Calculated properties

Task: estimate the HSE06 result for the Sc–vacancy complex (Sc_Hf–V_O) in baddeleyite-type hafnium(IV) oxide (remark: the host may rearrange around Sc_Hf(+1)).
Answer: binding energy (positive if they attract) (Fermi level at the host's own trapped hole's level) 0.42 eV

Q: What does PBE0 give for the Sc–Ti complex (Sc_Zr–Ti_Zr) in baddeleyite (zirconium(IV) oxide)?
A: The binding energy (positive if they attract) (Sc_Zr(0) + Ti_Zr(0) → Sc_Zr–Ti_Zr(0)) is 0.08 eV, the binding energy (positive if they attract) (Sc_Zr(-1) + Ti_Zr(0) → Sc_Zr–Ti_Zr(-1)) is 0.10 eV and the binding energy (positive if they attract) (Sc_Zr(-1) + Ti_Zr(-1) → Sc_Zr–Ti_Zr(-2)) is -0.16 eV.